r2SCAN meta-GGA gives an O atom (bonded to 3 Ga; 3.80 Å from the defect) at interstitial H (charge +1; as a hydroxyl; nearest metals Zn at 2.5 Å, Zn at 2.5 Å, In at 2.6 Å, Zn at 2.7 Å and Ga at 3.1 Å) in amorphous InGaZnO$_4$ (remark: not checked against measurements; a learned potential made the glass; includes a lasting rearrangement of the glass; without the cell's charged background, about 0.2 eV higher per unit of positive charge; with the core hole its sign may differ) an initial-state chemical shift of the O 1s binding energy from its mean in the defect-free film of 0.39 eV and an initial-state O 1s core-level binding energy shift relative to the same atom in the defect-free structure of -0.06 eV.

r2SCAN meta-GGA predicts that an O atom (bonded to 2 In, 1 Ga and 1 Zn; 2.87 Å from the defect) at interstitial H (charge +1; as a hydroxyl; nearest metals Ga at 2.3 Å, Zn at 2.5 Å, In at 2.5 Å, Ga at 2.6 Å and Zn at 2.9 Å) in a-InGaZnO (In:Ga:Zn = 2:1:2) (remark: not checked against measurements; a learned potential made the glass; without the cell's charged background, about 0.2 eV higher per unit of positive charge; with the core hole its sign may differ) has an initial-state chemical shift of the O 1s binding energy from its mean in the defect-free film of 0.48 eV and an initial-state O 1s core-level binding energy shift relative to the same atom in the defect-free structure of 0.08 eV.

r2SCAN meta-GGA predicts that an O atom (bonded to 2 In and 2 Zn; 3.57 Å from the defect) at an O vacancy holding two H (charge 0; as two H on metals; the missing O was bonded to 1 In and 3 Zn; nearest metals Zn at 1.9 Å, Zn at 2.1 Å, In at 2.1 Å, Zn at 2.8 Å and Zn at 3.3 Å) in a-InGaZnO (In:Ga:Zn = 3:1:1) (remark: not checked against measurements; a learned potential made the glass; with the core hole its sign may differ) has an initial-state chemical shift of the O 1s binding energy from its mean in the defect-free film of 0.08 eV and an initial-state O 1s core-level binding energy shift relative to the same atom in the defect-free structure of 0.06 eV.

r2SCAN meta-GGA gives an O atom (bonded to 4 In; 3.93 Å from the defect) at interstitial H (charge +1; as a hydroxyl; nearest metals In at 2.6 Å, Zn at 2.6 Å, In at 2.6 Å, In at 2.6 Å and In at 2.7 Å) in amorphous In-Ga-Zn oxide (In:Ga:Zn = 5:1:3) (remark: not checked against measurements; a learned potential made the glass; without the cell's charged background, about 0.2 eV higher per unit of positive charge; with the core hole its sign may differ) an initial-state chemical shift of the O 1s binding energy from its mean in the defect-free film of -0.05 eV and an initial-state O 1s core-level binding energy shift relative to the same atom in the defect-free structure of 0.11 eV.

r2SCAN meta-GGA gives an O atom (bonded to 2 Ga and 1 Zn; 2.03 Å from the defect) at an O vacancy (charge +2; the missing O was bonded to 1 Ga and 2 Zn; nearest metals Ga at 1.8 Å, Zn at 2.6 Å, Zn at 3.0 Å, Zn at 3.3 Å and Zn at 3.5 Å) in a-InGaZnO (In:Ga:Zn = 1:3:6) (remark: not checked against measurements; a learned potential made the glass; includes a lasting rearrangement of the glass; without the cell's charged background, about 0.2 eV higher per unit of positive charge; with the core hole its sign may differ) an initial-state chemical shift of the O 1s binding energy from its mean in the defect-free film of 0.31 eV and an initial-state O 1s core-level binding energy shift relative to the same atom in the defect-free structure of 0.55 eV.

r2SCAN meta-GGA predicts that an O atom (bonded to 2 In and 2 Zn; 3.68 Å from the defect) at interstitial H (charge +1; as a hydroxyl; nearest metals Zn at 2.3 Å, In at 2.6 Å, In at 2.8 Å, Ga at 2.8 Å and Zn at 3.3 Å) in a-InGaZnO (In:Ga:Zn = 1:1:2) (remark: not checked against measurements; a learned potential made the glass; without the cell's charged background, about 0.2 eV higher per unit of positive charge; with the core hole its sign may differ) has an initial-state chemical shift of the O 1s binding energy from its mean in the defect-free film of 0.28 eV and an initial-state O 1s core-level binding energy shift relative to the same atom in the defect-free structure of 0.04 eV.

r2SCAN meta-GGA predicts that an O atom (of a hydroxyl; neighbours Ga at 1.83 Å (which has 4 O), Zn at 2.03 Å (4 O); H at 0.997 Å; 1.0 Å from the defect) at interstitial H (charge -1; as a hydroxyl; nearest metals Zn at 2.3 Å, Ga at 2.3 Å, Ga at 2.5 Å, Ga at 3.2 Å and Zn at 3.3 Å) in amorphous Ga-Zn oxide (Ga:Zn = 1:1) (remark: not checked against measurements; a learned potential made the glass; it may ionize in a larger cell; metals trap two of the electrons, and in HSE06 such forms are almost never as stable as charge +1; includes a lasting rearrangement of the glass; without the cell's charged background, about 0.2 eV higher per unit of positive charge; with the core hole its sign may differ) has an initial-state chemical shift of the O 1s binding energy from its mean in the defect-free film of -0.01 eV and an initial-state O 1s core-level binding energy shift relative to the same atom in the defect-free structure of 0.35 eV.

r2SCAN meta-GGA predicts that an O atom (bonded to 4 In; 3.74 Å from the defect) at an O vacancy (charge 0; the missing O was bonded to 3 In and 1 Ga; nearest metals In at 1.9 Å, In at 2.2 Å, In at 2.5 Å, Ga at 3.1 Å and Ga at 3.5 Å) in In-Ga-O in the amorphous phase (In:Ga at. ratio 3:1) (remark: not checked against measurements; a learned potential made the glass; it may ionize in a larger cell; includes a lasting rearrangement of the glass; with the core hole its sign may differ) has an initial-state chemical shift of the O 1s binding energy from its mean in the defect-free film of -0.14 eV and an initial-state O 1s core-level binding energy shift relative to the same atom in the defect-free structure of -0.53 eV.

r2SCAN meta-GGA gives an O atom (bonded to 1 In, 1 Ga and 1 Zn; to 2 In, 1 Ga and 1 Zn without the defect; 3.43 Å from the defect) at an O vacancy holding one H (charge -1; as H on metal; the missing O was bonded to 3 In; nearest metals In at 1.5 Å, In at 2.2 Å, Ga at 2.5 Å, In at 2.7 Å and In at 3.5 Å) in a-InGaZnO (In:Ga:Zn = 3:1:2) (remark: not checked against measurements; a learned potential made the glass; it may ionize in a larger cell; metals trap two of the electrons, and in HSE06 such forms are almost never as stable as charge +1; includes a lasting rearrangement of the glass; without the cell's charged background, about 0.2 eV higher per unit of positive charge; with the core hole its sign may differ) an initial-state chemical shift of the O 1s binding energy from its mean in the defect-free film of 0.12 eV and an initial-state O 1s core-level binding energy shift relative to the same atom in the defect-free structure of -0.40 eV.

r2SCAN meta-GGA predicts that an O atom (bonded to 2 Ga and 1 Zn; 3.17 Å from the defect) at an O vacancy holding one H (charge +1; as H on metal; the missing O was bonded to 2 Ga and 1 Zn; nearest metals Ga at 1.9 Å, Zn at 1.9 Å, Ga at 2.4 Å, Ga at 3.7 Å and Zn at 3.9 Å) in a-InGaZnO (In:Ga:Zn = 1:3:2) (remark: not checked against measurements; a learned potential made the glass; without the cell's charged background, about 0.2 eV higher per unit of positive charge; with the core hole its sign may differ) has an initial-state chemical shift of the O 1s binding energy from its mean in the defect-free film of 0.74 eV and an initial-state O 1s core-level binding energy shift relative to the same atom in the defect-free structure of 0.67 eV.

r2SCAN meta-GGA predicts that an O atom (neighbours Zn at 2.02 Å (which has 5 O), In at 2.12 Å (5 O), In at 2.19 Å (6 O), In at 2.23 Å (6 O); 2.54 Å from the defect) at an O vacancy (charge 0; the missing O was bonded to 4 In; nearest metals In at 1.7 Å, In at 2.3 Å, In at 2.6 Å, In at 2.7 Å and Ga at 3.4 Å) in a-InGaZnO (In:Ga:Zn = 10:1:1) (remark: not checked against measurements; a learned potential made the glass; it may ionize in a larger cell; with the core hole its sign may differ) has an initial-state chemical shift of the O 1s binding energy from its mean in the defect-free film of 0.06 eV and an initial-state O 1s core-level binding energy shift relative to the same atom in the defect-free structure of 0.45 eV.

r2SCAN meta-GGA gives an O atom (bonded to 3 In; to 4 In without the defect; 3.70 Å from the defect) at an O vacancy (charge 0; the missing O was bonded to 1 In and 2 Ga; nearest metals In at 1.7 Å, Ga at 1.8 Å, Ga at 2.5 Å, Ga at 3.3 Å and In at 3.4 Å) in In-Ga-O in the amorphous phase (In:Ga at. ratio 2:1) (remark: not checked against measurements; a learned potential made the glass; includes a lasting rearrangement of the glass; with the core hole its sign may differ) an initial-state chemical shift of the O 1s binding energy from its mean in the defect-free film of -0.48 eV and an initial-state O 1s core-level binding energy shift relative to the same atom in the defect-free structure of -0.27 eV.